Simulation summary

formula & space group & functional & result \\
\hline
NpRbBr6 & C2/m & r²SCAN+rVV10 & ⟨q_Bader⟩(Rb) 0.89 e; ⟨q_Bader⟩(Np) 2.14 e; ⟨q_Bader⟩(Br) -0.50 e \\
Cs2RbScF6 & I4/m & r2SCAN meta-GGA & mean atoms-in-molecules (AIM) basin volume for Cs 36.2 Å3; mean atoms-in-molecules (AIM) basin volume for Rb 24.0 Å3; mean atoms-in-molecules (AIM) basin volume for Sc 8.1 Å3; mean atoms-in-molecules (AIM) basin volume for F 16.8 Å3 \\
GaAuMg3 & C2/m & r2SCAN meta-GGA & ⟨q_Bader⟩(Mg) 1.52 e; ⟨q_Bader⟩(Au) -2.52 e; ⟨q_Bader⟩(Ga) -2.03 e \\
NdNaCs2I6 & Fm-3m & r²SCAN+rVV10 & Na–I nearest-neighbor distance 3.06 Å; Nd–I nearest-neighbor distance 3.08 Å; Cs–I nearest-neighbor distance 4.34 Å \\